Within r2SCAN meta-GGA, BaGe on Si(110) is found to have an interface energy per unit area of 0.539 J m⁻².

cubic ScAl3(100) on top of monoclinic As2Te3(100) was studied in r²SCAN+rVV10 (remark: this method failed a lab check: work of separation), where its ideal work of separation equals 1.28 J m⁻².